sixfold-coordinated site on GaF3(01-12), reaction Ga* + F* + Zn(C2H5)2(g) → Ga(C2H5)* + ZnF(C2H5)(g) at a top Ga atom (originally bonded to 6 F), A = 2.01 nm² per surface cell by r2SCAN+rVV10 (remark: not checked against measurements; a state may be metastable) → reaction energy of the ligand uptake step -0.54 eV